Crystal & Space group & Method & Result \\
\hline
Sr6Sn2NSe & No. 225 & r2SCAN+rVV10 & EFG tensor eigenvalue Vzz for Se 0.00 ×10²¹ V/m² \\
CsSnI3 & P4/mbm & r2SCAN+rVV10 & EFG tensor eigenvalue Vzz for Cs 4.52 ×10²¹ V/m²; electric field gradient asymmetry η at the cesium nucleus 0.43; magnitude of the Cs quadrupole coupling constant 0.375 MHz; highest nuclear quadrupole resonance frequency of cesium 0.079 MHz; EFG tensor eigenvalue Vzz for Sn 0.45 ×10²¹ V/m²; electric field gradient asymmetry η at the tin nucleus 0.00 \\
C19H15ClN2O & No. 2 & r2SCAN+rVV10 & EFG tensor eigenvalue Vzz for O 13.3 ×10²¹ V/m²; electric field gradient asymmetry η at the oxygen nucleus 0.07; magnitude of the O quadrupole coupling constant 8.26 MHz; highest nuclear quadrupole resonance frequency of oxygen 2.48 MHz; EFG tensor eigenvalue Vzz for Cl 34.2 ×10²¹ V/m²; electric field gradient asymmetry η at the chlorine nucleus 0.12 \\
V2MoO8 & No. 12 & DFT-r2SCAN & EFG tensor eigenvalue Vzz for V 3.50 ×10²¹ V/m²; electric field gradient asymmetry η at the vanadium nucleus 0.29; magnitude of the V quadrupole coupling constant 4.40 MHz; highest nuclear quadrupole resonance frequency of vanadium 0.934 MHz; EFG tensor eigenvalue Vzz for Mo -6.51 ×10²¹ V/m²; electric field gradient asymmetry η at the molybdenum nucleus 0.57 \\